DFT results

## a bilayer of PtSSe (S-Pt-Se from the bottom) on PtSSe (Se-Pt-S from the bottom) in AcB AcB stacking, sites lettered from the bottom, anions in capitals
rev-vdW-DF2 results
remark: not checked against measurements; sensitive to the choice of valence shells
relative stacking energy, referenced to AcB CbA: -85.88 meV per unit cell
d_int (distance between the layers' facing atomic planes): 2.349 Å

## bilayer of HfSSe (S-Hf-Se from the bottom) on HfSSe (Se-Hf-S from the bottom) midway between AcB CbA and AcB AcB stacking, sites labeled bottom to top, uppercase for anions and lowercase for cations
HSE06-D3(BJ) on r²SCAN+rVV10 geometries results
remark: not checked against measurements; sensitive to the layer spacing, which this method didn't relax
relative stacking energy, referenced to AcB CbA: 4.81 meV per unit cell